Simulation summary

Fr$_5$TlBr$_6$ in #12 was studied in r²SCAN+rVV10, where its mean Bader atomic volume of francium equals 45.8 Å³, its mean Bader atomic volume of thallium equals 35.9 Å³ and its mean Bader atomic volume of bromine equals 46.8 Å³.
Within r2SCAN meta-GGA, BaAu$_2$Ga$_3$ in #12 is found to have a mean Bader atomic volume of barium of 27.3 Å³, a mean Bader atomic volume of gold of 27.1 Å³ and a mean Bader atomic volume of gallium of 18.3 Å³.
CrV$_3$S$_6$ in #182 was studied in r2SCAN meta-GGA, where its mean Bader atomic volume of chromium equals 9.7 Å³, its mean Bader atomic volume of vanadium equals 9.4 Å³ and its mean Bader atomic volume of sulfur equals 20.8 Å³.
AgScSe2 in Cm was studied in r2SCAN meta-GGA, where its mean Bader atomic volume of silver equals 19.7 Å³, its mean Bader atomic volume of scandium equals 11.0 Å³ and its mean Bader atomic volume of selenium equals 28.6 Å³.
Within r²SCAN+rVV10, ZrC$_5$H$_5$Br$_3$ in #2 is found to have a mean Bader atomic volume of zirconium of 12.7 Å³, a mean Bader atomic volume of carbon of 10.5 Å³, a mean Bader atomic volume of hydrogen of 6.2 Å³ and a mean Bader atomic volume of bromine of 35.2 Å³.
Within r2SCAN meta-GGA, Hf$_2$SnB in #166 is found to have a mean Bader atomic volume of hafnium of 14.5 Å³, a mean Bader atomic volume of tin of 29.5 Å³ and a mean Bader atomic volume of boron of 16.3 Å³.
Sc$_3$Pd$_4$Al$_4$ in #71 was studied in r2SCAN meta-GGA, where its mean Bader atomic volume of scandium equals 11.8 Å³, its mean Bader atomic volume of palladium equals 30.0 Å³ and its mean Bader atomic volume of aluminum equals 9.1 Å³.
Within r2SCAN meta-GGA, LaZnGeO in #129 is found to have a mean Bader atomic volume of lanthanum of 20.2 Å³, a mean Bader atomic volume of zinc of 16.2 Å³, a mean Bader atomic volume of germanium of 26.8 Å³ and a mean Bader atomic volume of oxygen of 13.5 Å³.
Within r2SCAN meta-GGA, Th$_2$Ta$_2$O$_9$ in #20 is found to have a mean Bader atomic volume of thorium of 17.0 Å³, a mean Bader atomic volume of tantalum of 9.1 Å³ and a mean Bader atomic volume of oxygen of 12.8 Å³.
Ca$_2$ZnSn$_2$ in #12 was studied in r2SCAN meta-GGA, where its mean Bader atomic volume of calcium equals 15.8 Å³, its mean Bader atomic volume of zinc equals 21.9 Å³ and its mean Bader atomic volume of tin equals 39.4 Å³.
Y$_2$Ir$_3$PdGe$_4$ in #115 was studied in r2SCAN meta-GGA, where its mean Bader atomic volume of yttrium equals 15.3 Å³, its mean Bader atomic volume of iridium equals 23.2 Å³, its mean Bader atomic volume of palladium equals 18.6 Å³ and its mean Bader atomic volume of germanium equals 15.0 Å³.
NiCu$_4$Zn$_3$ in #12 was studied in r2SCAN meta-GGA, where its mean Bader atomic volume of nickel equals 12.1 Å³, its mean Bader atomic volume of copper equals 12.0 Å³ and its mean Bader atomic volume of zinc equals 12.0 Å³.
Within r2SCAN meta-GGA, YMgPt$_6$ in #123 is found to have a mean Bader atomic volume of yttrium of 12.0 Å³, a mean Bader atomic volume of magnesium of 5.0 Å³ and a mean Bader atomic volume of platinum of 18.7 Å³.
ScCoP in #11 was studied in r2SCAN meta-GGA, where its mean Bader atomic volume of scandium equals 10.0 Å³, its mean Bader atomic volume of cobalt equals 12.6 Å³ and its mean Bader atomic volume of phosphorus equals 18.4 Å³.
Hf$_6$NiBi$_2$ in #189 was studied in r2SCAN meta-GGA, where its mean Bader atomic volume of hafnium equals 18.4 Å³, its mean Bader atomic volume of nickel equals 20.2 Å³ and its mean Bader atomic volume of bismuth equals 30.7 Å³.
Within r2SCAN meta-GGA, BaSrSn$_3$ in #63 is found to have a mean Bader atomic volume of barium of 31.1 Å³, a mean Bader atomic volume of strontium of 22.6 Å³ and a mean Bader atomic volume of tin of 42.3 Å³.
Within r2SCAN meta-GGA, SrMgGa2Al in I-4m2 is found to have a mean Bader atomic volume of strontium of 19.9 Å³, a mean Bader atomic volume of magnesium of 7.3 Å³, a mean Bader atomic volume of gallium of 32.5 Å³ and a mean Bader atomic volume of aluminum of 18.9 Å³.
CsKMoSe4 in P21/m was studied in r²SCAN+rVV10, where its mean Bader atomic volume of cesium equals 37.5 Å³, its mean Bader atomic volume of potassium equals 21.6 Å³, its mean Bader atomic volume of molybdenum equals 16.3 Å³ and its mean Bader atomic volume of selenium equals 39.2 Å³.
SrB$_2$S$_3$O$_{13}$ in #62 was studied in r2SCAN meta-GGA, where its mean Bader atomic volume of strontium equals 16.6 Å³, its mean Bader atomic volume of boron equals 1.1 Å³, its mean Bader atomic volume of sulfur equals 3.4 Å³ and its mean Bader atomic volume of oxygen equals 14.9 Å³.
Within r2SCAN meta-GGA, Rh6Be5As in Cmmm is found to have a mean Bader atomic volume of rhodium of 18.5 Å³, a mean Bader atomic volume of beryllium of 2.2 Å³ and a mean Bader atomic volume of arsenic of 12.1 Å³.
Within r2SCAN meta-GGA, Ti$_2$Mo$_3$Si$_4$ in #62 is found to have a mean Bader atomic volume of titanium of 10.6 Å³, a mean Bader atomic volume of molybdenum of 15.5 Å³ and a mean Bader atomic volume of silicon of 15.9 Å³.
TiPdAs in Pnma was studied in r2SCAN meta-GGA, where its mean Bader atomic volume of titanium equals 10.9 Å³, its mean Bader atomic volume of palladium equals 17.2 Å³ and its mean Bader atomic volume of arsenic equals 19.0 Å³.
Within r²SCAN+rVV10, U(HPO$_3$)$_2$ in #164 is found to have a mean Bader atomic volume of uranium of 17.5 Å³, a mean Bader atomic volume of hydrogen of 9.9 Å³, a mean Bader atomic volume of phosphorus of 3.6 Å³ and a mean Bader atomic volume of oxygen of 17.4 Å³.
Within r2SCAN meta-GGA, La$_3$AlGe$_2$ in #62 is found to have a mean Bader atomic volume of lanthanum of 26.8 Å³, a mean Bader atomic volume of aluminum of 17.3 Å³ and a mean Bader atomic volume of germanium of 34.2 Å³.
Within r²SCAN+rVV10, LiSrInAs$_2$ in #12 is found to have a mean Bader atomic volume of lithium of 3.5 Å³, a mean Bader atomic volume of strontium of 22.3 Å³, a mean Bader atomic volume of indium of 24.1 Å³ and a mean Bader atomic volume of arsenic of 39.8 Å³.
C18H12Fe2O7S in P-1 was studied in r²SCAN+rVV10, where its mean Bader atomic volume of iron equals 9.1 Å³, its mean Bader atomic volume of hydrogen equals 6.4 Å³, its mean Bader atomic volume of carbon equals 9.7 Å³, its mean Bader atomic volume of oxygen equals 18.2 Å³ and its mean Bader atomic volume of sulfur equals 21.9 Å³.
Within r2SCAN meta-GGA, Ti4GaPN2 in P-6m2 is found to have a mean Bader atomic volume of titanium of 9.2 Å³, a mean Bader atomic volume of gallium of 21.7 Å³, a mean Bader atomic volume of phosphorus of 18.4 Å³ and a mean Bader atomic volume of nitrogen of 11.7 Å³.
Within r2SCAN meta-GGA, CeHf$_2$N$_4$ in #63 is found to have a mean Bader atomic volume of cerium of 15.6 Å³, a mean Bader atomic volume of hafnium of 10.5 Å³ and a mean Bader atomic volume of nitrogen of 13.4 Å³.
TbCu(SO4)(OH)3 in Pnma was studied in r²SCAN+U, where its mean Bader atomic volume of terbium equals 13.5 Å³, its mean Bader atomic volume of copper equals 9.5 Å³, its mean Bader atomic volume of hydrogen equals 2.5 Å³, its mean Bader atomic volume of sulfur equals 3.5 Å³ and its mean Bader atomic volume of oxygen equals 14.5 Å³.
Ra2YbPuO6 in No. 225 was studied in r²SCAN+U, where its mean Bader atomic volume of radium equals 26.5 Å³, its mean Bader atomic volume of ytterbium equals 11.9 Å³, its mean Bader atomic volume of plutonium equals 14.2 Å³ and its mean Bader atomic volume of oxygen equals 14.4 Å³.
K$_3$CuPd$_2$F$_9$ in #12 was studied in r²SCAN+U, where its mean Bader atomic volume of potassium equals 19.0 Å³, its mean Bader atomic volume of copper equals 8.5 Å³, its mean Bader atomic volume of palladium equals 14.0 Å³ and its mean Bader atomic volume of fluorine equals 14.0 Å³.
Co(IO$_3$)$_2$·4H$_2$O in #14 was studied in r²SCAN+rVV10, where its mean Bader atomic volume of cobalt equals 9.2 Å³, its mean Bader atomic volume of hydrogen equals 1.6 Å³, its mean Bader atomic volume of iodine equals 17.4 Å³ and its mean Bader atomic volume of oxygen equals 15.9 Å³.